Simulation summary

compound  system  functional  remark  transition level above valence band (+1/0) [eV]  transition level below conduction band (+1/0) [eV]  transition level above valence band (0/-1) [eV]  transition level below conduction band (0/-1) [eV]
ferroelectric TaLiO3  Ti on the Li site (TiLi)  HSE06  less sure for a partly filled d or f shell; a charge may not be stable; the host's gap is unsure; this method missed its lab check  5.12  0.37  5.28  0.21